Simulation summary

At the PBE level, rock-salt HfC (Fm-3m) shows a density of states N(E) averaged over approximately E<sub>F</sub> ± 0.2 eV of 0.137 states/eV per atom.